Calculated properties

Within LAK ΔSCF on r²SCAN geometries, a Ga atom (neighbours O at 1.81, 1.84, 1.86 and 1.87 Å; nearest metal Zn at 2.88 Å) in low-density amorphous InGaZnO$_{4}$ (5.53 g/cm³) (defect-free, melt-quenched sample 4) (remark: not checked against measurements; a learned potential made the glass) is found to have a Ga 2p core-level binding energy shift relative to the Ga average in the defect-free film of -0.36 eV.